| crystal | symmetry | system | functional | calculated energy gap [eV] |
|---|---|---|---|---|
| Hf₂NiC(110) slab | No. 63 | 6.5 Å thick | HSE06 | 0.00 |
| EuFCl(100) slab | No. 129 | 4.0 Å thick | HSEsol | 2.75 |